Task: estimate the ωB97X-D3(BJ) result for the gas-phase abstraction Ru(chd)(CO)3 + O → Ru(cyclo[CH2CHCHCHCHCH])(CO)3 + OH (chd: 1,3-cyclohexadiene).
Answer: Hirshfeld charge on the Ru in the first product 0.27 e, O-H distance (new bond in the second product) 0.98 Å, O-H Mayer bond order (new bond in the second product) 0.99 and Hirshfeld charge on the O in the second product -0.17 e